Simulation summary

Q: What does r²SCAN give for Y8Ge3Se5 [R-3m]?
A: The D(E) averaged from about 0.4 eV below to about 0.4 eV above EF is 0.238 states/eV per atom.